Q: What does DFT (PBE) give for Cd2ZnO3 (Imm2, #44)?
A: The formation enthalpy is -1.12 eV per atom.

Q: What does MS2 give for WTiP2I2 (P-6m2, #187)?
A: The electronic density of states near the Fermi level (within about 0.2 eV) is 1.272 states/eV per atom.

Q: What does HSE06@PBE give for a sheet of SnSb2Te4 (+1.5% biaxial strain in its plane)?
A: The computed energy gap is 0.73 eV.

Q: What does DFT-LDA give for TiMoTe4 (P-6m2, #187)?
A: The average volume per atom is 24.9 Å³/atom.

Task: estimate the r2SCAN meta-GGA result for Mg2SbBr (R-3m).
Answer: computed direct band gap 0.788 eV

Task: estimate the r2SCAN meta-GGA result for Ba2Ca2MnF10 (C2/m, #12).
Answer: maximum local spin moment 4.620 μ_B

Task: estimate the DFT (PBE) result for Pt4GeSi3 (Pm) (+1% uniaxial strain along [010]).
Answer: electronic density of states near the Fermi level (within about 0.2 eV) 0.245 states/eV per atom, strain energy per atom 0.625 meV atom⁻¹ and uniaxial normal stress (compression negative) 1.226 GPa

Q: What does DFT (PBE) give for Sc5In2N7 (I4/mmm, #139) (under biaxial strain of -2% in the (110) plane)?
A: The length of lattice vector a is 3.220 Å, the c-axis length is 31.59 Å, the ρ is 5.606 g/cm3, the mean nearest-neighbour (NN) spacing is 2.214 Å, the d_min(In–first shell) is 2.237 Å and the distance from indium to the furthest atom in its first coordination sphere is 2.319 Å.